Calculated properties

crystal	symmetry	method	DMC cohesive energy [eV per atom]
tetragonal ordered BeTe₀.₇₅Se₀.₂₅	I4̄2m, no. 121	diffusion Monte Carlo on cohesion (with LDA's fixed nodes)	3.54